First-principles data

We ran r2SCAN+rVV10 on Cs2Ag2CdCl6 in R-3m and found that its electrons per atom (filled shells, Cs 5p) is 6.0, its band centre from the valence band top (filled shells, Cs 5p) is -6.96 eV, its electrons per atom (filled shells, Ag 4d) is 9.9, its band centre from the valence band top (filled shells, Ag 4d) is -2.18 eV, its electrons per atom (filled shells, Cd 4d) is 10 and its band centre from the valence band top (filled shells, Cd 4d) is -7.18 eV.
When Li3Pt2As in I4_1/amd, No. 141 is calculated with r²SCAN, the absorption of a small sphere in water (400 to 700 nm) is 14 μm²/μm³ and the absorption of a small sphere in water (700 to 1350 nm) is 6.2 μm²/μm³.
We ran r²SCAN on HfZnAl4 in Cmmm, No. 65 and found that its colour CIELAB (L*) is 86, its colour CIELAB (a*) is -1, its colour CIELAB (b*) is -1 and its colour CIELAB (C*) is 2.
We ran r2SCAN+rVV10 on BaZr2Bi2 in I4/mmm, No. 139 and found that its nearest neighbours (Zr–Bi) is 3.02 Å and its nearest neighbours (Ba–Bi) is 3.68 Å.
When K3Bi2CrSe6 in C2/m, No. 12 is calculated with r2SCAN+rVV10, the theoretical band gap is 1.38 eV.
When GdAg2CrO4 in P-3m1, No. 164 is calculated with r2SCAN+U, the theoretical band gap is 1.93 eV.
When TiCoSi in P21/m is calculated with r²SCAN, the net moment is 0.00 μB/atom.
We ran r2SCAN shifted to the HSE06 gap on Ca2AuN in R3m, No. 160 and found that its refractive index at long wavelengths is 3.35, its electronic permittivity is 11.3, its refractive index at 589 nm is 3.79, its birefringence at long wavelengths is 0.258, its birefringence at 589 nm is 0.262 and its onset of direct absorption at 1 per μm is 1.17 eV.
We ran r²SCAN on B-Ta2O5 and found that its elastic constant (C46) is -22.2 GPa.
When VMnIr2 in Pmm2, No. 25 is calculated with r²SCAN, the field gradient Vzz (V) is -2.76 ×10²¹ V/m², the field gradient's asymmetry (V) is 0.30, the quadrupole coupling size (V) is 3.48 MHz, the highest NQR line (V) is 0.738 MHz, the field gradient Vzz (Mn) is -2.17 ×10²¹ V/m² and the field gradient's asymmetry (Mn) is 0.72.
We ran r²SCAN on Ti2InN in R-3m, No. 166 and found that its permittivity at 633 nm (ε1) is 5.0 and its permittivity at 633 nm (ε2) is 20.
When Hf2ZrPt2 in P4/mbm, No. 127 is calculated with r²SCAN, the nearest neighbours (Hf–Pt) is 2.75 Å and the nearest neighbours (Zr–Pt) is 2.99 Å.